First-principles data

Crystal	Case	Functional	Remark	Minimum segregation energy over all sites, relative to a substitutional site in bulk Mo (negative if bound) [eV]
Sn at the Σ13 symmetric tilt grain boundary of bcc Mo with boundary plane (431) and tilt axis [-111]	solute coverage of one atom per 1.01 nm²	DFT-r2SCAN	this method missed its lab check	-0.74